Calculated properties

According to r2SCAN with semicore states, the 24 In atoms in a-InGaZnO₄ obtained at a quenching rate of 3 K ps⁻¹ (defect-free, quenched sample 2) (remark: such values missed their lab check, which had only other elements; a learned potential made the glass) has a mean abs(C_Q) of In-115 over all sites of 229 MHz, an average absolute nuclear quadrupole coupling constant (C_Q) of ¹¹⁵In for the 10 sites with 5-fold oxygen coordination of 223 MHz and an average absolute nuclear quadrupole coupling constant (C_Q) of ¹¹⁵In for the 11 sites with 6-fold oxygen coordination of 212 MHz.